Computed values

1. Nb3Al5 (Pmmm): DFT (PBEsol) volume 16.0 Å³ per atom
2. wurtzite AlAs (P63mc): PBE+D3 computed smallest direct gap 1.746 eV; vs observed: AlAs (phase not stated): smallest direct gap = 3.13 eV (4 K)